Q: What does r²SCAN+U give for YCu3Pt4O12 [Im-3]?
A: The density of states at the Fermi level with spin-orbit coupling is 0.29 per eV per atom.

Q: What does DFT (r2SCAN) give for Hf6CoSb2 [P-62m]?
A: The density of states at the Fermi level with spin-orbit coupling is 0.54 per eV per atom.

Task: estimate the DFT (r2SCAN) result for tetragonal Ir6RuFe [P4/mmm, no. 123].
Answer: density of states at the Fermi level with spin-orbit coupling 0.73 per eV per atom and spin-orbit-corrected cohesive energy E_coh 6.22 eV per atom

Q: What does DFT (r2SCAN) give for Hf5NbIn2 [I4/mmm]?
A: The density of states at the Fermi level with spin-orbit coupling is 0.70 per eV per atom.

Task: estimate the DFT (r2SCAN) result for monoclinic GaPt3Pd4 [C2/m, no. 12].
Answer: density of states at the Fermi level with spin-orbit coupling 1.09 per eV per atom

Q: What does DFT (r2SCAN) give for triclinic Bi2Pd8Zr [P-1, no. 2]?
A: The density of states at the Fermi level with spin-orbit coupling is 0.47 per eV per atom.

Q: What does DFT (r2SCAN) give for LaAu2Al2 [I4/mmm]?
A: The density of states at the Fermi level with spin-orbit coupling is 0.45 per eV per atom.

Q: What does DFT (r2SCAN) give for MgHf2Ni2 [P4/mbm]?
A: The density of states at the Fermi level with spin-orbit coupling is 0.65 per eV per atom and the spin-orbit-corrected cohesive energy E_coh is 4.96 eV per atom.

Task: estimate the DFT (r2SCAN) result for rhombohedral AuPt2Si4 [R-3m, no. 166].
Answer: density of states at the Fermi level with spin-orbit coupling 0.23 per eV per atom

Q: What does DFT (r2SCAN) give for orthorhombic PtZrMg [Pnma, no. 62]?
A: The density of states at the Fermi level with spin-orbit coupling is 0.63 per eV per atom and the spin-orbit-corrected cohesive energy E_coh is 4.97 eV per atom.

Q: What does DFT (r2SCAN) give for Ti5TaSb2 [P-4m2]?
A: The density of states at the Fermi level with spin-orbit coupling is 0.62 per eV per atom.

Task: estimate the DFT (r2SCAN) result for tetragonal Pt4Fe [I4/m, no. 87].
Answer: density of states at the Fermi level with spin-orbit coupling 1.05 per eV per atom and spin-orbit-corrected cohesive energy E_coh 5.22 eV per atom

Task: estimate the r²SCAN+rVV10 result for La2YMgTe5 [Cmc21].
Answer: density of states at the Fermi level with spin-orbit coupling 0.32 per eV per atom

Task: estimate the DFT (r2SCAN) result for hexagonal SnGaTi4N2 [P-6m2, no. 187].
Answer: density of states at the Fermi level with spin-orbit coupling 0.49 per eV per atom

Task: estimate the DFT (r2SCAN) result for HfZrGe [I4/mmm].
Answer: density of states at the Fermi level with spin-orbit coupling 0.62 per eV per atom

Q: What does DFT (r2SCAN) give for trigonal W3Ta4Ti2 [P-3m1, no. 164]?
A: The density of states at the Fermi level with spin-orbit coupling is 0.90 per eV per atom and the spin-orbit-corrected cohesive energy E_coh is 6.93 eV per atom.

Q: What does DFT (r2SCAN) give for tetragonal Th2HgN2 [I4/mmm, no. 139]?
A: The density of states at the Fermi level with spin-orbit coupling is 0.30 per eV per atom.

Task: estimate the DFT (r2SCAN) result for tetragonal In5FeHf [P4/mmm, no. 123].
Answer: density of states at the Fermi level with spin-orbit coupling 0.42 per eV per atom

Q: What does DFT (r2SCAN) give for monoclinic Cd2AuLi2 [C2/m, no. 12]?
A: The density of states at the Fermi level with spin-orbit coupling is 0.29 per eV per atom.

Q: What does DFT (r2SCAN) give for hexagonal GaYbGe [P63/mmc, no. 194]?
A: The density of states at the Fermi level with spin-orbit coupling is 1.04 per eV per atom.

Task: estimate the DFT (r2SCAN) result for rhombohedral Pd4MgLaSb2 [R-3m, no. 166].
Answer: density of states at the Fermi level with spin-orbit coupling 0.38 per eV per atom

Q: What does DFT (r2SCAN) give for tetragonal SnIr2SrSb [P4/nmm, no. 129]?
A: The density of states at the Fermi level with spin-orbit coupling is 0.58 per eV per atom.

Q: What does DFT (r2SCAN) give for monoclinic TcPbO4 [P21/c, no. 14]?
A: The density of states at the Fermi level with spin-orbit coupling is 0.14 per eV per atom.

Q: What does DFT (r2SCAN) give for trigonal AmCu3S3 [P-31m, no. 162]?
A: The density of states at the Fermi level with spin-orbit coupling is 0.56 per eV per atom.

Task: estimate the r²SCAN+rVV10 result for hexagonal V3Te4 [P63/m, no. 176].
Answer: density of states at the Fermi level with spin-orbit coupling 0.41 per eV per atom

Task: estimate the r²SCAN+rVV10 result for monoclinic Gd3Te2Se2 [C2/m, no. 12].
Answer: density of states at the Fermi level with spin-orbit coupling 0.32 per eV per atom

Task: estimate the DFT (r2SCAN) result for orthorhombic ZnPtBa2 [Amm2, no. 38].
Answer: density of states at the Fermi level with spin-orbit coupling 0.69 per eV per atom

Q: What does DFT (r2SCAN) give for Ir4Si5 [P21/m]?
A: The density of states at the Fermi level with spin-orbit coupling is 0.14 per eV per atom and the spin-orbit-corrected cohesive energy E_coh is 6.12 eV per atom.

Task: estimate the DFT (r2SCAN) result for hexagonal InPtEr [P-62m, no. 189].
Answer: density of states at the Fermi level with spin-orbit coupling 0.69 per eV per atom

Q: What does DFT (r2SCAN) give for orthorhombic PtNi2Ge [Cmcm, no. 63]?
A: The density of states at the Fermi level with spin-orbit coupling is 0.61 per eV per atom.

Task: estimate the DFT (r2SCAN) result for rhombohedral GaZnIr2Sc4 [R-3m, no. 166].
Answer: density of states at the Fermi level with spin-orbit coupling 0.45 per eV per atom

Task: estimate the DFT (r2SCAN) result for orthorhombic Zn2Au3Ag2 [Immm, no. 71].
Answer: density of states at the Fermi level with spin-orbit coupling 0.27 per eV per atom